Calculated properties

Compound & Space group & System & Functional & Remark & Magnetic moment [μ_B/atom] & observed \\
\hline
CsRb$_3$MnO$_4$ & P$\bar{1}$ & - & PBE+U & - & 0.33 & - \\
IrCo2CuAl2 & P-4m2 & - & PBEsol & not the ground state & 0.39 & - \\
SRO (SrRuO$_3$) & I4/mcm & uniaxial strain ε = -0.75% along [100] & PBEsol & - & 0.32 & unstrained SrRuO3 (orthorhombic): saturation moment per atom = 0.28 μB (low temperature) \\
Ti2Fe12Ni9Si6 & Fm-3m & - & PBE & - & 0.78 & - \\
Fe4Co3Ni & I4/mmm & +2.4% biaxial strain in the (100) plane & r2SCAN & - & 2.33 & - \\
NaMnF$_4$ & Cmmm & - & PW91 & - & 0.67 & - \\
Nb$_2$WMoO$_8$ & C2/m & - & PBE+U & - & 0.14 & - \\
CaCoNiBi$_2$ & I$\bar{4}$m2 & - & AM05 & - & 0.19 & - \\
Mn$_2$Ni$_2$N & Cmmm & external pressure of 6 GPa & PW91 & - & 1.20 & - \\
Fe$_2$GaB$_2$ & Cmmm & - & LDA (VWN) & - & 0.49 & - \\
Sr$_2$Co$_2$O$_5$ & P4/mmm & FM & HSEsol & - & 0.67 & - \\
La$_3$V$_3$Tl$_2$C$_2$ & P$\bar{4}$m2 & in the Sc$_3$V$_3$Tl$_2$C$_2$ lattice & PBE & doubtful & 0.18 & - \\
K3YMn2O6 & Pnnm, #58 & - & r2SCAN & - & 0.00 & - \\
Mn$_2$STe & R$\bar{3}$m & uniaxial strain ε = +2.4% along [0001] & WC & - & 0.00 & - \\
Fe$_2$Co$_3$PtNi$_2$ & Pmmm & -3% (001) biaxial strain & AM05 & - & 1.45 & - \\
Fe$_7$Pt & Im$\bar{3}$m & - & PBE & - & 2.24 & - \\
La$_3$Fe$_{13}$B$_2$ & P6/mmm & - & PBE & - & 1.45 & - \\
FeAu7 & I4/mmm & -1% uniaxial strain along [110] & PBEsol & - & 0.00 & - \\
lithium manganese(III) oxide (LiMnO$_2$) & P2/c & - & TPSS & - & 0.00 & - \\
FeNiSn$_2$ & P6/mmm & external pressure of 3 GPa & PW91 & - & 0.46 & - \\
Li2NbOsO6 & R3 & -2.4% biaxial strain in the (0001) plane & WC & - & 0.21 & - \\
VS2 & - & sheet, -2.4% biaxial strain in its plane & PW91 & doubtful & 0.01 & - \\
Sr$_7$MnIr$_2$O$_{12}$ & R32 & - & PBE+U & - & 0.14 & - \\
Pb$_3$SnRu$_2$O$_9$ & P4/mmm & - & HSE03 & - & 0.27 & - \\
Heusler MnRu$_2$Ge & - & - & PBE & not the ground state & 0.76 & - \\
Ba$_2$FeCrF$_9$ & P2$_1$ & - & PBE+U & - & 0.54 & - \\
γ′-Fe$_4$C & - & FM & WC & - & 1.62 & - \\
Mn2Co4InAl & R-3m & - & WC & - & 1.04 & - \\
Fe$_2$Pt$_3$Ni$_3$ & P4mm & - & AM05 & - & 1.14 & - \\
Fe3PtSeTe3 & P3m1 & - & revTPSS & - & 0.62 & - \\
cubic Mn$_3$Ga & Fm$\bar{3}$m & - & PBEsol & - & 0.01 & Mn3Ga (cubic D0_3, Fm-3m): saturation moment per atom = 0.133 μB (film, 300 K, on V-buffered MgO, possible atomic disorder) \\
NaCl-type neodymium monosulfide & - & -1% (001) biaxial strain & PBEsol & - & 1.82 & - \\